hexagonal Ti3O (space group P63/mmc) by r²SCAN → ΔHf -1.42 eV/atom
monoclinic InPSe2S2 (space group P21) by HSE06+D3 → calculated direct gap Eg^dir 2.98 eV, crystallographic density Dx 4.11 g/cm^3
orthorhombic BiSbTeS2 (space group Pnma) by HSE06 → calculated direct gap Eg^dir 1.40 eV, calculated energy gap including spin-orbit interaction 0.92 eV
alpha-bismuth oxide by HSE06 → calculated direct gap Eg^dir 3.58 eV; vs measured: Bi2O3 (β, tetragonal, P-421c): band gap = 2.58 eV
NdAgCl4 (space group P3) by r2SCAN+rVV10 (remark: 4f moments left out) → magnetization M 0.00 μB/atom
triclinic Tl2Ba5Mn5(SO4)12 (space group P1) by r2SCAN+U (remark: the magnetic order is undecided) → largest atom-resolved magnetic moment 4.29 μB, μ0M 0.06 T, energy by which FM order is favored over the best competing order -1 meV per magnetic atom
tetragonal Ti2CuAuSi2 (space group P-4m2) by r²SCAN → crystallographic density Dx 7.65 g/cm^3, formation energy with respect to competing phases 71 meV/atom, cohesive energy of the solid 4.81 eV/atom, density of states at the Fermi level 0.43 per eV per atom
orthorhombic yttrium tungstate (space group Pbcn) by HSE06 → calculated direct gap Eg^dir 6.23 eV
BC35N2 (space group Cm) by r2SCAN+rVV10 → largest atom-resolved magnetic moment 0.08 μB, μ0M 0.00 T, unsigned degree of spin polarisation at EF 26 %, energy by which FM order is favored over the best competing order 6 meV per magnetic atom
orthorhombic GdMg11Si12O36 (space group Pmm2) by r²SCAN → ΔHf -2.78 eV/atom
triclinic Na3GaO2(O2) (space group P-1), (101) facet by r²SCAN → γ_surf 0.50 J m-2
rhombohedral Sc2Ta4Al7 (space group R-3m) by r²SCAN → crystallographic density Dx 7.52 g/cm^3, formation energy with respect to competing phases 1 meV/atom, cohesive energy of the solid 5.42 eV/atom, density of states at the Fermi level 0.34 per eV per atom
Hg2Cd3S5 (space group I-4m2) by r2SCAN+rVV10 → crystallographic density Dx 5.91 g/cm^3, cohesive energy of the solid 2.63 eV/atom
hexagonal Ge2Nb7N6 (space group P-6m2) by r²SCAN → crystallographic density Dx 8.13 g/cm^3, formation energy with respect to competing phases 122 meV/atom, cohesive energy of the solid 6.44 eV/atom, density of states at the Fermi level 0.27 per eV per atom
HfZr2GeO8 (space group I-42m) by HSE06 → calculated bandgap 5.83 eV
orthorhombic Pt3BiSb2 (space group Cmcm) by PBEsol → calculated bandgap 0.00 eV
monoclinic ErScNi (space group Pm), H in an interstitial position (H_i) by r²SCAN → E_bind (single H interstitial) 0.92 eV, excess volume of the cell with one added H atom over the pristine cell 1.8 Å3
triclinic Pb12Ti11TcO35F (space group P1) by r²SCAN → crystallographic density Dx 7.62 g/cm^3, formation energy with respect to competing phases 21 meV/atom, cohesive energy of the solid 5.66 eV/atom
triclinic Ca17CuMo5ReO36 (space group P1) by r²SCAN → cell volume per atom 13.8 Å^3/atom
FeCoAl2 (space group I4/mmm) by r²SCAN → bulk modulus 157 GPa
monoclinic Tl2Mg11Cd4Te16 (space group Cm) by r²SCAN → magnetization M 0.00 μB/atom
KBa3Ir6O19 (space group R3) by r²SCAN → magnetization M 0.00 μB/atom
Ti3WGe4Sb2Te2 (space group P4mm) by r²SCAN → shear elastic modulus 74 GPa, Young's modulus (Y) 182 GPa
Mn2FeAu2 (space group I4/mmm) by r²SCAN → crystallographic density Dx 11.86 g/cm^3, formation energy with respect to competing phases 191 meV/atom, cohesive energy of the solid 3.68 eV/atom, density of states at the Fermi level 0.52 per eV per atom
NaLuO2 (space group R-3m) by r²SCAN → optical dielectric constant calculated with r2SCAN 3.42
Y2NiHfO6 (space group P21/c), (11-2) surface by r2SCAN+U → γ_surf 1.41 J m-2
tetragonal Ta3Mo3N4 (space group P4mm) by r²SCAN → bulk modulus 331 GPa
orthorhombic Ga3O4F (space group Pnnm) by r²SCAN → crystallographic density Dx 4.75 g/cm^3, cohesive energy of the solid 4.69 eV/atom
tetragonal Pt6GeSi (space group I-42m) by r²SCAN → cell volume per atom 15.0 Å^3/atom
cubic Y2AuAl (space group Fm-3m), (110) facet by r²SCAN → γ_surf 1.01 J m-2
tetragonal Ta2FeRu3Al2 (space group P-4m2), (112) facet, no spin by r²SCAN → electron work function 4.61 eV
BiMg2GaO6 (space group R3) by HSE06 → calculated bandgap 3.34 eV